Computed values

crystal, system, method, remark, core-level O 1s binding-energy shift (relative to its element's mean in the defect-free film) [eV]
a-InGaZnO4 (cooling rate 270 K/ps), "O atom (neighbours Ga at 1.84 Å (which has 4 O), In at 2.07 Å (5 O), In at 2.17 Å (5 O)), defect-free, melt-quenched sample 1", LAK ΔSCF on r2SCAN geometries, not checked against measurements; a learned potential made the glass, -0.09